{"formula": "HfSiC2", "sg": "P6_3mc", "xc": "GGA-PBE", "lowest ω_opt(Γ) (< 0 if imaginary) [cm^-1]": 18.72}
{"formula": "MgZn2O3", "sg": "R3", "case": "at 10 GPa", "xc": "revTPSS", "volume [A^3/atom]": 11.2}
{"formula": "cesium bismuthide (Cs3Bi)", "sg": "Fm-3m", "xc": "GGA-PBEsol", "volume [A^3/atom]": 48.6}
{"formula": "SnSi3", "sg": "Fmm2", "case": "(010)-plane biaxial strain: -1.5%", "xc": "r2SCAN meta-GGA", "calculated band-gap energy [eV]": 0.19}